Within rev-vdW-DF2//r2SCAN+rVV10, the removal of one surface atom as SiCl2(g) on monolayer Cl-terminated Si(111) (one Cl per top Si atom) after uptake of a further 10.4 Cl atoms per nm² (1.15 nm² cell) (remark: not checked against measurements; a rebuilt layer, which a real surface needn't reach; an upper bound) is found to have an energy required for removal at the least strongly held site found, any ligands being taken from the surface of 2.99 eV.
Within RPBE//r2SCAN+rVV10, the removal of one surface atom as GeF(g) on initially bare Si0.5Ge0.5(100), with buckled dimers (p(2×2)), after adsorbing 13.1 F per nm² (1.23 nm² cell) (remark: not checked against measurements; a rebuilt layer, which a real surface needn't reach; an upper bound; one random arrangement of the alloy) is found to have an energy required for removal at the least strongly held site found, any ligands being taken from the surface of 3.00 eV.
Within RPBE//r2SCAN+rVV10, the removal of one surface atom as IrF(g) on initially bare Ir(111), after adsorbing 5.2 F per nm² (0.76 nm² cell) (remark: not checked against measurements; an upper bound) is found to have an energy required for removal at the least strongly held site found, any ligands being taken from the surface of 6.51 eV.
The removal of one surface atom as Mo(g) on Mo(110) slab, initially bare, with N surface coverage of 1.2 atoms per square nanometre (0.84 nm² cell) was studied in RPBE//r2SCAN+rVV10 (remark: not checked against measurements; an upper bound), where its energy required for removal at the least strongly held site found, any ligands being taken from the surface equals 6.93 eV.
The removal of one surface atom as HfCl4(g) on initially clean amorphous HfO2 with 7.5 O atoms per nm² each replaced by 2 Cl (1.20 nm² cell) was studied in RPBE//r2SCAN+rVV10 (remark: not checked against measurements; a rebuilt layer, which a real surface needn't reach; an upper bound; one patch of a glass that a learned potential made; the slab may be too thin), where its energy required for removal at the least strongly held site found, any ligands being taken from the surface equals 0.00 eV.
Within rev-vdW-DF2//r2SCAN+rVV10, the removal of one surface atom as InF3(g) on OH-terminated a-InGaZnO4 (rearranged) after substitution of F for 3.4 OH per nm² (1.16 nm² cell) (remark: not checked against measurements; an upper bound; one patch of a glass that a learned potential made) is found to have an energy required for removal at the least strongly held site found, any ligands being taken from the surface of 5.34 eV.
The removal of one surface atom as CuF(g) on Cu(110) slab, initially bare, with F surface coverage of 2.8 atoms per square nanometre (0.72 nm² cell) was studied in r2SCAN+rVV10 (remark: not checked against measurements; an upper bound), where its energy required for removal at the least strongly held site found, any ligands being taken from the surface equals 4.48 eV.
Within HSE06//r2SCAN+rVV10, the removal of one surface atom as H2O(g) on bixbyite-type In2O3(111) prefluorinated with 3.4 F/nm² in bridge sites, after uptake of 2.3 HF/nm² (1.78 nm² cell) (remark: not checked against measurements; a rebuilt layer, which a real surface needn't reach; an upper bound) is found to have an energy required for removal at the least strongly held site found, any ligands being taken from the surface of 1.11 eV.
The removal of one surface atom as H2O(g) on initially pristine α-Al2O3(0001) with HBr adsorbed at 2.9 nm⁻² (1.37 nm² cell) was studied in r2SCAN+rVV10 (remark: not checked against measurements; an upper bound), where its energy required for removal at the least strongly held site found, any ligands being taken from the surface equals 2.97 eV.
The removal of one surface atom as GeBr4(g) on initially bare Ge(100), with buckled dimers (p(2×2)), after adsorbing 6.3 HBr per nm² (1.28 nm² cell) was studied in HSE06//r2SCAN+rVV10 (remark: not checked against measurements; a rebuilt layer, which a real surface needn't reach; an upper bound), where its energy required for removal at the least strongly held site found, any ligands being taken from the surface equals 2.98 eV.
The removal of one surface atom as AlF(g) on Al(110) slab, initially bare, with F surface coverage of 13.3 atoms per square nanometre (0.90 nm² cell) was studied in RPBE//r2SCAN+rVV10 (remark: not checked against measurements; a rebuilt layer, which a real surface needn't reach; an upper bound), where its energy required for removal at the least strongly held site found, any ligands being taken from the surface equals 1.68 eV.
The removal of one surface atom as SiF(g) on fully Si–OH terminated 4H-SiC(0001) (one OH per top Si) after F replaces 1.0 × 10¹⁴ OH per cm² (0.98 nm² cell) was studied in HSE06//r2SCAN+rVV10 (remark: not checked against measurements; an upper bound; on the hexagonally stacked one of this polytype's two terraces; the starting surface has a lower form), where its energy required for removal at the least strongly held site found, any ligands being taken from the surface equals 9.56 eV.